Computed values

Q: What does optB88-vdW give for tetragonal PtPd$_2$Tl (P4/mmm)?
A: The lowest optical phonon at the zone centre (negative if imaginary) is 85.19 cm⁻¹.

Q: What does r2SCAN give for tetragonal Hf$_5$Te$_4$ (I4/m) (under +1.5% shear between [001] and [100])?
A: The calculated band gap is 0.0 eV.

Q: What does HSE06 give for cubic ZnCdAl$_4$O$_8$ (F$\bar{4}$3m) (pressure: 8 GPa)?
A: The calculated band gap is 5.3 eV.

Task: estimate the PBEsol result for monoclinic Cd$_5$HgS$_5$Se (Cm).
Answer: mean electron mass 0.08 m_e